HgGe2SnSe4 (Cmmm), on the lattice of HgGe2SnS4 | r²SCAN | ⟨d$_{NN}$⟩ 2.764 Å | ⟨d$_{NN}$⟩ (Se site, 6-fold coordination) 2.771 Å
rhombohedral Cr1 La2 Mg1 O6 (R$\bar{3}$), +1.6% biaxial strain in the (0001) plane, other dimensions held | r²SCAN | ⟨d$_{NN}$⟩ 2.047 Å | shortest O–X distance (X in the first shell) 1.933 Å | distance from O to its farthest first-shell neighbor 2.066 Å
tetragonal Au1 Ir4 Sn5 (P4/mmm), on the lattice of Co4AuSn5 | PBEsol | ⟨d$_{NN}$⟩ 2.749 Å | first-shell ⟨d⟩ at the Ir site 2.905 Å
monoclinic Al8 C2 O1 S7 (Cm), +1.5% biaxial strain in the (010) plane, other dimensions held | HSE06 | ⟨d$_{NN}$⟩ 2.068 Å | shortest S–X distance (X in the first shell) 2.239 Å | distance from S to its farthest first-shell neighbor 2.410 Å
cubic zinc peroxide, +3% uniaxial strain along [110], other dimensions held | r²SCAN | ⟨d$_{NN}$⟩ 1.700 Å | shortest Zn–X distance (X in the first shell) 2.099 Å | distance from Zn to its farthest first-shell neighbor 2.140 Å
monoclinic Hf1 Re2 S3 Se2 Te1 (Cm), -2.4% biaxial strain in the (001) plane, other dimensions held | r2SCAN+rVV10 | ⟨d$_{NN}$⟩ 2.457 Å | shortest Re–X distance (X in the first shell) 2.343 Å | distance from Re to its farthest first-shell neighbor 2.671 Å
tetragonal In2 N4 Sc1 Y1 (I$\bar{4}$m2), on the lattice of YScGa2N4 | HSE06 | ⟨d$_{NN}$⟩ 2.088 Å | ⟨d$_{NN}$⟩ (In site, 2-fold coordination) 2.105 Å
Y3AsOS2 (C2/m), on the lattice of La3AsOS2 | r²SCAN | ⟨d$_{NN}$⟩ 2.597 Å | first-shell ⟨d⟩ at the Y site 2.818 Å
Mn3Sn (P63/mmc), +1.2% shear strain between [0001] and [1-100] | PBEsol | ⟨d$_{NN}$⟩ 2.494 Å | shortest Mn–X distance (X in the first shell) 2.429 Å | distance from Mn to its farthest first-shell neighbor 2.937 Å
LuMn2Sn2 (I4/mmm), -4.5% biaxial strain in the (100) plane, other dimensions held | PBEsol (remark: not the ground state) | ⟨d$_{NN}$⟩ 2.630 Å | shortest Sn–X distance (X in the first shell) 2.503 Å | distance from Sn to its farthest first-shell neighbor 2.639 Å
tetragonal Ba1 O6 V4 (P4/mmm), on the lattice of BaNb4O6 | r²SCAN (remark: doubtful) | ⟨d$_{NN}$⟩ 2.080 Å | first-shell ⟨d⟩ at the V site 2.059 Å
triclinic C$_7$H$_5$Br$_2$NO$_2$ (P$\bar{1}$), -3% uniaxial strain along [001], other dimensions held | r2SCAN+D3(BJ) | ⟨d$_{NN}$⟩ 1.237 Å | shortest H–X distance (X in the first shell) 0.978 Å | distance from H to its farthest first-shell neighbor 1.087 Å